Simulation summary

Calculations on an In atom (bonded to 5 O; 3.42 Å from the defect) at interstitial H (charge +1; as a hydroxyl; nearest metals Zn at 2.4 Å, Zn at 2.5 Å, In at 2.6 Å, In at 2.8 Å and Ga at 3.3 Å) in amorphous InGaZnO4 (cooled at 3 K/ps) with LAK on r²SCAN geometries (remark: such values missed their lab check, which had only other elements; a learned potential made the glass) yield a quadrupole coupling C_Q of ¹¹⁵In of -186 MHz.
With LAK, we obtain for La on Hf's site in a stack of monoclinic HfO2(010) between TiN(001) electrodes (8.3 Å from the electrode's outer plane at interface 1, in the monoclinic HfO2, at a site bonded to 7 O, 9.4×10¹³ per cm²) (remark: one site in one model; not checked against measurements) a formation energy at the electrode's Fermi level (against double hcp La and hcp Hf) of 0.77 eV.
Calculations on a C atom (in C6H20HfLaN3O2; bonded to 3 H, N and La) of the adsorbed product of the step La-O-H* + Hf(NMe2)4 → La-O-Hf(NMe2)3* + HNMe2 (earlier: LaCp3 binds at O-H and loses Cp as CpH, then H2O replaces the grafted group's Cp with OH, releasing CpH (twice)) on α-cristobalite SiO2(101) with 4.9 single silanols per nm² (coverage 0.61 per nm²) with PBEsol ΔSCF on r²SCAN+rVV10 geometries (remark: not checked against measurements; the product may have lower forms; less sure, as electrons probably drifted into a level that the hole pulls down) yield a core-level C 1s binding-energy shift (relative to C bonded to 3 H and N in gaseous Hf(NMe2)4) of 0.69 eV.
With transition-state theory on r²SCAN+rVV10, we obtain for the reaction O-H* + Ru(EtCp)(NC4H4) → O-Ru(EtCp)* + pyrrole (Ru(EtCp)(NC4H4) = (ethylcyclopentadienyl)(pyrrolyl)ruthenium) on β-phase Si$_3$N$_4$(0001) covered by 6.0 OH and 6.0 NH per nm² (1.50 nm² periodic slab, gas held at 10 Pa) (remark: not checked against measurements; the slab has a lower form) a Arrhenius activation energy of desorption of the gaseous product (250 °C) of 1.06 eV, a log10 of the prefactor of desorption of the gaseous product in s⁻¹ (250 °C) of 17.6 and a log10 of the rate constant of desorption of the gaseous product in s⁻¹ (250 °C) of 7.4.